Simulation summary

- AB-type thermal ALD process for Ni2Al3 (A = Ni(Me-amd)2, B = AlH(CH3)2) on Ni2Al3(10-11) with Al termination, doses: 10 Pa for 2 s then 100 Pa for 10 s, with 5 s purges, Me-amd: N,N'-dimethylacetamidinate: a mean-field microkinetic model on optB88-vdW//rev-vdW-DF2 (worse than guessing on published processes) (remark: this model missed its lab check; growth from the precursor alone may be false; the precursor already loosens a ligand as it lands; the model has no sink for the precursor's carbon, so any that stays limits growth; saturation is unsure, as dense layers rebuild the surface; no growth of Ni2Al3, with solid C favoured; that may be false, as this functional puts deposition too far uphill; the co-reactant alone keeps depositing its own metal; a gap in growth may be false, as a full layer can jam in the model) net Al deposition per ALD cycle at 200 °C 0.35 atoms/nm², net Ni deposition per ALD cycle at 200 °C 0.00 atoms/nm²